First-principles data

Within r2SCANh, Zn4Hg4Mg7PbS16 (I-4, #82) is found to have an E_f of -1.05 eV/atom.
Within r²SCAN, Ga2Sc (Imma, #74) is found to have an E_f of -0.62 eV/atom.
Within r2SCAN+rVV10, CuBiTe (C2/m, #12) is found to have a volume of 28.9 Å3/atom.
InRhEr (P-62m, #189) was studied in LDA, where its bulk modulus K equals 124 GPa.